DFT results

A (001)-oriented surface of rutile (titania) (film 5.9 angstroms in thickness) was studied in Buckingham (force field), where its γ_surf equals 2.33 J m-2. Measurements on TiO2 (rutile, P42/mnm) find a mean surface energy of 2.2 J/m² (calorimetry).
Within Stillinger-Weber (force field), a (110)-oriented surface of Cd3SSe2 (Cmc21) (film 12.7 angstroms in thickness) is found to have a γ_surf of 0.80 J m-2.
Within PBE, a (010)-oriented surface of Sn5Sb (Cm) (film 12.1 angstroms in thickness) is found to have a γ_surf of 0.29 J m-2.
Within r2SCAN+rVV10, a (100)-oriented surface of Hf2Al3 (Fdd2) (film 9.5 angstroms in thickness) (remark: doubtful: it includes the strain energy of another functional's geometry) is found to have a γ_surf of 2.12 J m-2.
The (010) surface of Ga2AlAs2Sb (Cm) (6.3 Å film) was studied in PET-OMat-S (machine-learned potential), where its γ_surf equals 0.57 J m-2.
A (100)-oriented surface of ZrLiSiAs (P4/nmm) (film 3.6 angstroms in thickness) was studied in LDA (remark: doubtful: it includes the strain energy of another functional's geometry), where its γ_surf equals 1.59 J m-2.
A (100)-oriented surface of PbCdTe2 (Pmn21) (film 9.1 angstroms in thickness) was studied in LDA (remark: doubtful: it includes the strain energy of another functional's geometry), where its γ_surf equals 0.40 J m-2.
A (0001)-oriented surface of 4H-copper (P63/mmc) (film 18.7 angstroms in thickness) was studied in PET-OMAD-S (machine-learned potential), where its γ_surf equals 1.63 J m-2. As measured, Cu (Fm-3m) has a mean surface energy of 1.72 J/m² (solid at melting point).
The (100) surface of C54 TiGe2 (Fddd) (5.0 Å film) was studied in optB88-vdW (remark: doubtful: it includes the strain energy of another functional's geometry), where its γ_surf equals 1.41 J m-2.
The (010) surface of CoAuSi2 (Pmc21) (12.0 Å film) was studied in PBE, where its γ_surf equals 1.33 J m-2.
A (11-20)-oriented surface of Hg4ZnSe5 (R3m) (film 8.7 angstroms in thickness) was studied in revTPSS (remark: doubtful: it includes the strain energy of another functional's geometry), where its γ_surf equals 0.12 J m-2.
Within PBEsol, a (11-20)-oriented surface of In2CS (P3m1) (film 7.6 angstroms in thickness) is found to have a γ_surf of 0.84 J m-2.